Q: What does r²SCAN+rVV10 give for the ligand transfer F* + GaCl3 → Cl* + GaFCl2, which hands Cl to a top Hf atom (originally bonded to 5 F and 3 O) on fluorinated monoclinic HfO2(-111) surface at a F coverage of 18.3 nm⁻² (1.31 nm² cell) (remark: other bonds change too; the starting site has a lower form; the surface is metastable, as it has a lower form)?
A: The Cl-Hf distance at the transition state (a bond that the reaction forms) is 2.44 Å, the Ga-F distance at the transition state (a bond that the reaction forms) is 1.91 Å, the Ga-Cl distance at the transition state (a bond that the reaction breaks) is 2.79 Å and the lower bound on the transition state's imaginary frequency is 58 cm-1.

Task: estimate the transition-state theory on optB88-vdW//r²SCAN+rVV10 result for the reaction [C4H9O3P]H* + MoCl5 → [C4H9O3P]MoCl4* + HCl at a full inhibitor layer of butylphosphonic acid (bound by BuPO3H2 + OH* → PC4H10O3* + H2O; 1.4 per nm²), less one molecule per cell, on OH-terminated a-WO3 (4.1 OH/nm²) as a model for tungsten native oxide (1.46 nm² cell, gas at 10 Pa) (remark: not checked against measurements; from a constrained structure, not a true saddle; one patch of a glass that a learned potential made; the true top may be higher; with estimated vibrations).
Answer: Arrhenius activation energy of the reaction from the adsorbed state (400 °C) 0.61 eV, log10 of the rate constant of the reaction from the adsorbed state in s⁻¹ (400 °C) 8.6 and log10 of the reaction probability per collision (400 °C) -1.7

Q: What does r²SCAN+rVV10 give for polar orthorhombic (Pca21) Hf0.5Zr0.5O2 with Sb on 6.25% of the cation sites and compensating vacancies on 1.56% of the O sites (stress-free, one quasi-random Hf15Zr15Sb2O63 cell)?
A: The volume per cation site is 33.83 Å³ and the mean polar displacement of the anions from their fluorite sites is 0.272 Å.

Q: What does HSE06-D3//r²SCAN+rVV10 give for B2H6 adsorbed on α-quartz SiO2(0001) with 9.7 geminal silanols per nm² (coverage 0.70 per nm², intact) (remark: the same calculation in r2SCAN+rVV10 missed its lab check)?
A: The adsorption energy (negative if bound) is -0.24 eV.

Q: What does PBE0-D3(BJ)/SMD//B3LYP-D4 give for the aqueous cleavage of the B-N bond of B(OH)2-NHBH2 (a cluster model of boron nitride) by HF (3 further explicit waters, etchant at 1 mol/L, associative path) (remark: this method missed its lab check)?
A: The Gibbs energy barrier at 25 °C (largest rise from the reactants or any minimum reached first) is 63.9 kJ/mol and the log10 of the Eyring rate per bond in s⁻¹ (25 °C, 1 mol/L of etchant) is 1.6.

Q: What does rev-vdW-DF2 give for Al(N(CH3)2)(iPr-amd) adsorbed on Al/Ni-terminated NiAl(110) (iPr-amd: N,N'-diisopropylacetamidinate)?
A: The longest C-N bond length within the adsorbate is 1.48 Å.

Task: estimate the LDA result for polar orthorhombic (Pca21) ZrO2 with Zn on 6.25% of the cation sites and compensating vacancies on 3.12% of the O sites (stress-free, one quasi-random Zr30Zn2O62 cell, single domain, axis 1 the long one and 3 along the polarization as counted from fluorite) (remark: not checked against measurements).
Answer: piezoelectric constant e33 -1.03 C/m², piezoelectric constant e31 0.21 C/m², piezoelectric constant e32 -1.25 C/m², piezoelectric constant e15 0.14 C/m² and piezoelectric constant e24 0.97 C/m²

Task: estimate the ωB97M-V//ωB97X-D3(BJ) result for the gas-phase dissociation Al(nPr)Cl2⁻ → AlCl2⁻ + nPr (remark: not checked against measurements).
Answer: dissociation energy at 0 K 1.76 eV

Q: What does scalar-relativistic PBE0 give for a single gas-phase pair of neutral C and Co atoms (lowest electronic state found, relative to the separate atoms) (remark: not checked against measurements)?
A: The interaction energy (0.1 Å apart) is 11469.5 eV, the interaction energy (0.125 Å apart) is 7984.4 eV, the interaction energy (0.15 Å apart) is 5806.7 eV, the interaction energy (0.2 Å apart) is 3312.2 eV, the interaction energy (0.25 Å apart) is 2034.0 eV and the interaction energy (0.3 Å apart) is 1330.8 eV.

Q: What does scalar-relativistic r²SCAN give for an isolated pair of neutral Si and Mn atoms (lowest electronic state found, the interaction energy over the bare nuclei's repulsion) (remark: not checked against measurements)?
A: The screening function (1.6 Å apart) is 0.000767, the screening function (1.8 Å apart) is -0.000234 and the screening function (2 Å apart) is -0.000785.

Task: estimate the RPBE//r²SCAN+rVV10 result for the etch step (*Si)3Si• + CH2F2(g) → (*Si)3SiF + CH2F(g) (the dangling bond taking F from CH2F2) on Si(111) capped by a monolayer of F, one on each topmost Si (1.15 nm² cell) (remark: not checked against measurements).
Answer: adsorption energy before reaction (negative if bound) 0.05 eV, reaction energy (from the separated reactants to the separated products) -0.38 eV, reaction energy (from the separated reactants to the adsorbed products, before desorption) -0.35 eV and desorption energy of the gaseous product -0.03 eV

Task: estimate the rev-vdW-DF2 result for Ru(10-15) with adsorbed cyclo-C(CHC)CHCHCHCHCH (remark: this method missed its lab check).
Answer: formation energy (against CH4(g) and H2(g)) 5.64 eV

Task: estimate the r2SCAN result for an O atom (neighbours Ga at 1.86 Å (which has 4 O), Zn at 1.98 Å (5 O), Ga at 2.09 Å (6 O), In at 2.39 Å (3 O); 3.49 Å from the defect) at an O vacancy (charge 0; the missing O was bonded to 1 In, 1 Ga and 2 Zn; nearest metals In at 1.5 Å, Ga at 1.8 Å, Zn at 2.2 Å, Zn at 2.7 Å and Ga at 3.5 Å) in a-InGaZnO4 model prepared by cooling at 3 K/ps (remark: such values missed their lab check; a learned potential made the glass; includes a lasting rearrangement of the glass).
Answer: quadrupole coupling C_Q of ¹⁷O 2.99 MHz and field-gradient asymmetry η 0.80

Q: What does transition-state theory with Eckart tunneling on CCSD(T)//ωB97X-D3(BJ) give for the reaction of ScBr3 with HCOOH to form Sc(HCOO)Br2 and HBr in the gas phase (remark: the same calculation in ωB97M-V missed its lab check on rates; in ωB97M-V at 300 °C it's limited by collisions, so only an upper bound; overstated, as the saddle lies below the reactants; its basis overbinds saddles with such heavy atoms, so the barrier is probably too low)?
A: The log10 of the rate constant in cm³ molecule⁻¹ s⁻¹ (100 °C, high-pressure limit) is -9.5, the log10 of the rate constant in cm³ molecule⁻¹ s⁻¹ (200 °C, high-pressure limit) is -9.4, the log10 of the rate constant in cm³ molecule⁻¹ s⁻¹ (300 °C, high-pressure limit) is -9.4 and the log10 of the rate constant in cm³ molecule⁻¹ s⁻¹ (400 °C, high-pressure limit) is -9.5.

Task: estimate the HSE06 result for a vacancy of C next to interstitial H in C (Fd-3m) (charge -1, spin 1, about C3v symmetry, nucleus: C with 4 C at 1.54 to 1.55 Å, 2.44 Å from the atom with the most spin, mean of 6 alike).
Answer: principal ¹³C hyperfine value (smallest in size) 12.3 MHz, principal ¹³C hyperfine value (middle in size) 12.4 MHz, principal ¹³C hyperfine value (largest in size) 18.3 MHz and core-polarization part of the isotropic ¹³C hyperfine coupling -1.80 MHz

Q: What does r²SCAN+rVV10 with PBEsol's Born charges and ε∞ give for a rutile TiO2 supercell (8 formula units) with 1 Ge substituting for Ti ((001) film at +2% biaxial strain, space group P-1, the ideal rutile cell's axes a ≤ b, single domain at 0 K and fixed strain) (remark: this method missed its lab check; functionals disagree on whether it's polar; undoped rutile TiO2 comes out much too soft)?
A: The mean static permittivity is 305, the static permittivity normal to the film is 186, the static permittivity along a is 356, the static permittivity along b is 374 and the static permittivity along c is 186.

Task: estimate the r²SCAN+rVV10//rev-vdW-DF2 result for the surface reaction C2H5_ads → C2H4_ads + H_ads on TiN(100), N/Ti termination (remark: not checked against measurements).
Answer: reaction energy (each species adsorbed separately) 0.98 eV

Task: estimate the a collision-limit estimate on CCSD(T)//PBE0-D3(BJ) result for the gas-phase reaction SnCpMe3 → SnMe3 + Cp (remark: not checked against measurements).
Answer: log10 of an upper bound on the high-pressure rate constant in s⁻¹ (200 °C) -8.2, log10 of an upper bound on the high-pressure rate constant in s⁻¹ (300 °C) -3.4 and log10 of an upper bound on the high-pressure rate constant in s⁻¹ (400 °C) 0.0

Q: What does transition-state theory on HSE06-D3(BJ)//r²SCAN+rVV10 give for the reaction Ru(chd)(CO)2* + H2 → Ru(chd)(CO)2(H2) (which leaves the surface) on amorphous Si3N4 with 4.3 NH2 and 4.3 NH per nm², carrying the product of Ru(chd)(CO)3 → Ru(chd)(CO)2* + CO (1.16 nm² cell, gas at 10 Pa) (remark: not checked against measurements; its edge-sharing tetrahedra may be unusually reactive; one patch of a glass that a learned potential made; the slab has a lower form)?
A: The Arrhenius activation energy of the reaction from the adsorbed state (250 °C) is 0.85 eV, the log10 of the rate constant of the reaction from the adsorbed state in s⁻¹ (250 °C) is 4.3, the log10 of the reverse rate constant in s⁻¹ (250 °C) is 7.8, the Arrhenius activation energy of desorption of the gaseous product (250 °C) is 0.65 eV, the log10 of the rate constant of desorption of the gaseous product in s⁻¹ (250 °C) is 11.4 and the log10 of the reaction probability per collision (250 °C) is -8.0.

Q: What does r²SCAN on HSE06 geometries give for the Cl_O–H_i complex in corundum (alumina) (charge +1, spin 1/2, about C1 symmetry, nucleus: Cl with 4 Al at 2.14 to 2.26 Å, part of the defect, 3.64 Å from the atom with the most spin) (remark: this charge is never the stable one)?
A: The quadrupole coupling eQVzz/h of ³⁵Cl is 13.3 MHz and the net spin on the atom (in its Voronoi cell) is 0.000 electrons.

Q: What does RPBE on r²SCAN+rVV10 geometries give for single Sn atom on freestanding pristine monolayer TiS2 in the 1T phase (remark: the same calculation in r2SCAN+rVV10 missed its lab check)?
A: The binding energy (at its deepest site, against the free atom, positive if bound) is 2.89 eV and the energy relative to the free atom (at the transition state for passing through) is 1.19 eV.

Q: What does r2SCAN give for the point defect F_i in cubic indium oxide (in the lowest form on its migration path) (remark: not checked against measurements)?
A: The lowest principal value of the elastic dipole (positive if it expands the crystal) (charge -1, Fermi level at the valence band top) is 4.2 eV, the middle principal value of the elastic dipole (positive if it expands the crystal) (charge -1, Fermi level at the valence band top) is 8.1 eV and the highest principal value of the elastic dipole (positive if it expands the crystal) (charge -1, Fermi level at the valence band top) is 8.1 eV.

Task: estimate the r²SCAN+rVV10 on rev-vdW-DF2 geometries result for an ordered monolayer of the carboxylic acid C7H6O2 (R-COOH → RCOO* + ½ H2, R = phenyl) on bare Mo(110) (4.77 molecules per nm², 2 per cell) (remark: not checked against measurements; a carboxylate has bent over, and binds through its carbon too).
Answer: reaction energy per molecule (from the uncoated surface and the gas, negative if favourable) -2.68 eV

Q: What does PBEsol give for an atomic Se adsorbate on the (111)-oriented surface of copper (#225) (unreconstructed, with the B step (close-packed, with a triangular microfacet), on the vicinal (332) surface with terraces 11.7 Å wide, one Se per 7.6 Å of step) (remark: not checked against measurements)?
A: The binding energy to the step (from its best terrace site to its best step site, positive if it gathers at steps) is 0.38 eV, the change in the step energy per length (on moving the Se from the terrace to the step) is -50 meV/Å, the log10 of the ratio of its best step site's occupancy to its best terrace site's (dilute Boltzmann estimate at 25 °C) is 6.4, the log10 of the ratio of its best step site's occupancy to its best terrace site's (dilute Boltzmann estimate at 200 °C) is 4.1 and the log10 of the ratio of its best step site's occupancy to its best terrace site's (dilute Boltzmann estimate at 400 °C) is 2.9.